hydrogenated a-SiCN containing 21 atom % H (Si46N32C26H28 supercell), reaction Si-C + NH3 → Si-NH2 + H-C of one molecule with one Si-C bond, at one 1.91 Å bond picked for a low product, with the attacked Si bonded to 2 N and 2 C, and the leaving C to 1 H and 3 Si at angles of 84°, 114° and 122° to the bond by r²SCAN+rVV10 (remark: this method missed its lab check on reaction energies; the glass is a bond-switching model; this glass's gap and easiest reactions may be those of defects) → free energy of reaction (each gas at 1 bar, 25 °C) -0.46 eV, free energy of reaction (each gas at 1 bar, 400 °C) 0.22 eV, free energy of reaction (each gas at 1 bar, 900 °C) 1.10 eV
Cu (111), bare, reaction [C6H5N]H* + SiH3(NiPr2) → [C6H5N]SiH3* + HNiPr2 (SiH3(NiPr2) = (diisopropylamino)silane) at a full inhibitor layer of aniline (bound by aniline → C6H6N* + ½ H2; 5.4 per nm²), 1.48 nm² cell, gas at 10 Pa by transition-state theory on r²SCAN+rVV10 (remark: not checked against measurements; from a constrained structure, not a true saddle; the final products' energy is unknown; with estimated vibrations) → log10 of the net rate per site in s⁻¹, ignoring competing reactions (150 °C) -72.1, log10 of the net rate per site in s⁻¹, ignoring competing reactions (250 °C) -58.6, log10 of the net rate per site in s⁻¹, ignoring competing reactions (350 °C) -49.3
W (110), bare, reaction Hf(NMe2)4 → Hf(NMe2)3* + NMe2* (Hf(NMe2)4 = tetrakis(dimethylamido)hafnium) at a full inhibitor layer of (dimethylamino)trimethylsilane (bound by SiMe3(NMe2) → SiC5H14N* + ½ H2; 2.0 per nm²), 1.48 nm² cell by rev-vdW-DF2//r²SCAN+rVV10 (remark: not checked against measurements; other bonds change too; the inhibitors move aside, over an unknown barrier) → reaction energy (from the separated reactants to the adsorbed products) 1.13 eV
gas-phase reaction SiI3CH3 → CH3 + SiI3 by RPBE//PBE0-D3(BJ) (remark: not checked against measurements) → reaction enthalpy at 298 K 295.2 kJ/mol
Ru (0001), bare, bis(ethylcyclopentadienyl)ruthenium adsorbed on a full inhibitor layer of iodoethane (bound by EtI → C2H4* + I* + ½ H2; 2.5 per nm²), less one molecule per cell,, 1.57 nm² cell by transition-state theory on r²SCAN+rVV10 (remark: not checked against measurements; with estimated vibrations) → Arrhenius activation energy of molecular desorption (250 °C) 1.60 eV, log10 of the prefactor of molecular desorption in s⁻¹ (250 °C) 18.5, log10 of the rate constant of molecular desorption in s⁻¹ (150 °C) -0.6, log10 of the rate constant of molecular desorption in s⁻¹ (250 °C) 3.1, log10 of the rate constant of molecular desorption in s⁻¹ (350 °C) 5.5
the gas-phase dissociation AlMe(iBu) → AlMe + iBu by PBE0-D3(BJ)//ωB97X-D3(BJ) (remark: not checked against measurements) → bond dissociation energy at 0 K 1.80 eV
bare (-111)-oriented monoclinic HfO2 surface, ordered monolayer of the alcohol C4H10O (R-OH → RO* + H*, R = butyl, H* on a surface anion), 2.29 molecules per nm², 1 per cell by rev-vdW-DF2 (remark: not checked against measurements) → reaction energy per molecule (from the uncoated surface and the gas, negative if favourable) -1.89 eV, reaction energy per area (from the uncoated surface and the gas, negative if favourable) -4.3 eV/nm²
hydroxylated α-quartz SiO2(0001) (9.7 geminal OH/nm²), O atom (bonded to C and Al; accepting an H bond from O) of intact adsorbed AlMe2(OiPr), coverage 0.70 per nm² by PBEsol ΔSCF on r²SCAN+rVV10 geometries (remark: not checked against measurements) → core-level O 1s binding-energy shift (relative to O bonded to C and Al in gaseous AlMe2(OiPr)) -0.27 eV
diamond cubic Si (Fd-3m), Ga on Si's site next to interstitial Fe, charge 0, spin 3/2, about C3v symmetry, nucleus: Fe with 9 Si at 2.44 to 2.80 Å and 1 Ga at 2.49 Å, part of the defect and with the most spin by DD-PBE0 on HSE06 geometries (remark: transition-metal guests' couplings missed their lab check; the orbital term is left out, and may be large) → isotropic ⁵⁷Fe hyperfine coupling a -12.9 MHz, axial ⁵⁷Fe hyperfine coupling b (A∥ = a + 2b) 3.20 MHz
Pt3Nb (Pmmn), r2SCAN structure, axes a < c < b by r²SCAN + Boltzmann transport with a constant relaxation time (remark: this method missed its lab check on Hall coefficients for a constant mean free path; so anisotropic that a polycrystal's value can lie far from the mean) → ordinary weak-field Hall coefficient at 295 K (negative if electron-like) (field along a) 7.64 ×10⁻¹⁰ m³/C, ordinary weak-field Hall coefficient at 295 K (negative if electron-like) (field along b) 6.18 ×10⁻¹⁰ m³/C, ordinary weak-field Hall coefficient at 295 K (negative if electron-like) (field along c) 3.54 ×10⁻¹⁰ m³/C, ordinary weak-field Hall coefficient at 295 K (negative if electron-like) (averaged over directions) 5.79 ×10⁻¹⁰ m³/C
Si solute at the Σ9(114)[1-10] STGB in bcc Mo, one solute atom per 0.84 nm² by RPBE (remark: only its sign in r2SCAN was checked against measurements) → Rice-Wang change in the work of separation per solute atom (negative if embrittling) (solute left where the cleavage finds it) -0.43 eV
Cu(111) (clean) vs. a-Ta2O5 (4.7 OH nm⁻²), initial uptake of HfCl4 after the inhibitor (dimethylamino)trimethylsilane (100 Pa; a full layer wherever it stays), precursor at 10 Pa by transition-state theory on r²SCAN+rVV10 (no better than guessing on published processes) (remark: this method missed its lab check on sticking probabilities; first steps on ideal surfaces, not a film's selectivity; one patch of a glass that a learned potential made; the limits are for a further step that takes 1 s or no time; the slab has a lower form; this approach missed its lab check on selectivity) → lower limit of log10 of the uptake rate on Cu(111) over that on Ta2O5 (150 °C) 26.7, upper limit of log10 of the uptake rate on Cu(111) over that on Ta2O5 (150 °C) 29.7